- (100) tetragonal germanium oxide surface: the study of adsorption in HSE06 (starting from r2SCAN's structures) (remark: at this coverage) ΔE_H* (HSE06) 0.71 eV
- Cu3POSe3 in Cm: DFT (r2SCAN) mass density 5.22 g/cc, E$_{compound}$ − E$_{competing}$ phases 122 meV atom⁻¹, cohesive energy 3.60 eV per atom
- (31$\bar{1}$) monoclinic SrCd$_3$O$_4$ surface in C2/m, no. 12: DFT (r2SCAN) E$_{surf}$ 0.66 J/m^2
- (112) tetragonal PrAgAs$_2$ surface in P4/nmm, no. 129: DFT (r2SCAN) r²SCAN adsorption energy E$_{ads}$ of molecularly adsorbed H$_2$ -0.17 eV
- Ti2InN in P63/mmc: DFT (LDA) enthalpy of formation -1.34 eV per atom
- monoclinic CsHg$_2$Br$_5$ in P2$_1$/m, no. 11: DFT (r2SCAN) B$_0$ 10 GPa
- orthorhombic Sr$_3$Fe$_2$O$_5$ in Immm, no. 71: DFT (r2SCAN) B$_0$ 110 GPa
- monoclinic Lu$_3$Sc$_2$Te$_7$ in C2/m, no. 12: DFT (r2SCAN) V/N 29.5 Å³ per atom
- hexagonal GdAuIn in P$\bar{6}$2m, no. 189: DFT (r2SCAN) mass density 11.15 g/cc, E$_{compound}$ − E$_{competing}$ phases -65 meV atom⁻¹, cohesive energy 4.10 eV per atom, density of states at the Fermi level 0.37 per eV per atom
- cubic Sc$_3$GaN in Pm$\bar{3}$m, no. 221: DFT (r2SCAN) elastic shear modulus 95 GPa, elastic modulus 225 GPa
- ScNiZn in Cmcm, (041) surface, no spin: DFT (r2SCAN) workfunction 3.59 eV
- In3GaP4 in P-43m: DFT (r2SCAN) mass density 4.60 g/cc, E$_{compound}$ − E$_{competing}$ phases 17 meV atom⁻¹, cohesive energy 3.35 eV per atom
- tetragonal CuMg$_2$GaS$_4$ in I$\bar{4}$2m, no. 121: hybrid DFT (HSE06) calculated E$_{gap}$ 2.98 eV
- CaMg28Cd2ZnO32 in I4/mmm: r2SCANh V/N 9.7 Å³ per atom
- (301) tetragonal Zr$_4$MnCu surface in I422, no. 97: DFT (r2SCAN) E$_{surf}$ 1.84 J/m^2
- trigonal Mn$_2$Fe$_7$ in P$\bar{3}$m1, no. 164, interstitial H: DFT (r2SCAN) binding energy for single-H insertion 0.03 eV, volume change on inserting one H atom 1.5 Å^3, change in total magnetization of the cell upon insertion of one H atom -0.41 Bohr magnetons, total moment difference M$_{tot}$(host) − M$_{tot}$(host + one H atom) 0.41 Bohr magnetons